Calculated properties

1. BiTlF6 (Fm-3m), +2.4% uniaxial strain along [001]: PET-OMat-S (machine-learned potential) volume 22.7 Å³ per atom
2. monoclinic PbFBr (C2/m, no. 12): hybrid DFT (HSE06) theoretical smallest direct gap 4.267 eV
3. α-MoNiO4 (C2/m, no. 12), +1.6% equibiaxial strain in (100): PBEsol+SOC net moment 0.33 μB per atom
4. monoclinic C4Se6 (P21/c, no. 14): DFT (LDA) hole mass (harmonic mean over directions) 1.388 m_e